[hybrid DFT (HSE06)] MoNi3 (Pmmm): formation energy = 0.17 eV/atom